| Formula | Method | Remark | Result |
|---|---|---|---|
| amorphous Ge25Sb20Te55 | r²SCAN+rVV10 | a learned potential made the glass; this method failed its lab check; its conductivities tend to be low | Allen-Feldman thermal conductivity (100 K) 0.145 W/(m K); Allen-Feldman thermal conductivity (150 K) 0.151 W/(m K); Allen-Feldman thermal conductivity (200 K) 0.153 W/(m K); Allen-Feldman thermal conductivity (250 K) 0.154 W/(m K); Allen-Feldman thermal conductivity (400 K) 0.155 W/(m K); Allen-Feldman thermal conductivity (500 K) 0.155 W/(m K) |
| GeTeSe glass (atomic ratio Ge:Te:Se = 24:22:54) | r²SCAN+rVV10 | a learned potential made the glass; this method failed its lab check; its conductivities tend to be low | Allen-Feldman thermal conductivity (600 K) 0.134 W/(m K) |
| amorphous Al54Mg24Si17B5 oxide | r²SCAN+rVV10 | a learned potential made the glass; this method failed its lab check; its conductivities tend to be low | Allen-Feldman thermal conductivity (100 K) 0.526 W/(m K); Allen-Feldman thermal conductivity (150 K) 0.807 W/(m K); Allen-Feldman thermal conductivity (200 K) 1.01 W/(m K); Allen-Feldman thermal conductivity (250 K) 1.16 W/(m K); Allen-Feldman thermal conductivity (400 K) 1.40 W/(m K); Allen-Feldman thermal conductivity (500 K) 1.48 W/(m K) |
| Hf–Lu–O–N glass (27.5 at.% Hf, 12.9 at.% Lu, 29.8 at.% O and 29.8 at.% N) | r²SCAN+rVV10 | a learned potential made the glass; this method failed its lab check; its conductivities tend to be low | Allen-Feldman thermal conductivity (600 K) 0.859 W/(m K) |
| Zr–Y–O glass (30.8 at.% Zr, 3 at.% Y and 66.2 at.% O) | r²SCAN+rVV10 | a learned potential made the glass; this method failed its lab check; its conductivities tend to be low | Allen-Feldman thermal conductivity (600 K) 1.25 W/(m K) |
| amorphous Ge35Te65 | r²SCAN+rVV10 | a learned potential made the glass; this method failed its lab check; its conductivities tend to be low | Allen-Feldman thermal conductivity (600 K) 0.142 W/(m K) |
| Zr–Hf–Ba–Sc–O glass (19.7 at.% Zr, 7.5 at.% Hf, 6.1 at.% Ba, 2.5 at.% Sc and 64.2 at.% O) | r²SCAN+rVV10 | a learned potential made the glass; this method failed its lab check; its conductivities tend to be low | Allen-Feldman thermal conductivity (600 K) 0.894 W/(m K) |
| Ge5Sb2S3 glass | r²SCAN+rVV10 | a learned potential made the glass; this method failed its lab check; its conductivities tend to be low | Allen-Feldman thermal conductivity (100 K) 0.191 W/(m K); Allen-Feldman thermal conductivity (150 K) 0.208 W/(m K); Allen-Feldman thermal conductivity (200 K) 0.215 W/(m K); Allen-Feldman thermal conductivity (250 K) 0.218 W/(m K); Allen-Feldman thermal conductivity (400 K) 0.222 W/(m K); Allen-Feldman thermal conductivity (500 K) 0.223 W/(m K) |
| Zn–Ge–W–In–O glass (16.1 at.% Zn, 11 at.% Ge, 7.3 at.% W, 2.2 at.% In and 63.4 at.% O) | r²SCAN+rVV10 | a learned potential made the glass; this method failed its lab check; its conductivities tend to be low | Allen-Feldman thermal conductivity (600 K) 0.653 W/(m K) |
| B:H glass (59 at.% B and 41 at.% H, ρ = 1.820 g/cm³) | r²SCAN+rVV10 | a learned potential made the glass; the glass is under strong stress; this method failed its lab check; its conductivities tend to be low | Allen-Feldman thermal conductivity (100 K) 0.315 W/(m K); Allen-Feldman thermal conductivity (150 K) 0.442 W/(m K); Allen-Feldman thermal conductivity (200 K) 0.558 W/(m K); Allen-Feldman thermal conductivity (250 K) 0.668 W/(m K); Allen-Feldman thermal conductivity (400 K) 0.919 W/(m K); Allen-Feldman thermal conductivity (500 K) 1.02 W/(m K) |
| Ga–Mg–O glass (38.4 at.% Ga, 2 at.% Mg and 59.6 at.% O) | r²SCAN+rVV10 | a learned potential made the glass; this method failed its lab check; its conductivities tend to be low | Allen-Feldman thermal conductivity (600 K) 1.03 W/(m K) |
| Sn–In–Al–Zn–O glass (11.4 at.% Sn, 11 at.% In, 9.8 at.% Al, 7 at.% Zn and 60.9 at.% O) | r²SCAN+rVV10 | a learned potential made the glass; this method failed its lab check; its conductivities tend to be low | Allen-Feldman thermal conductivity (600 K) 0.926 W/(m K) |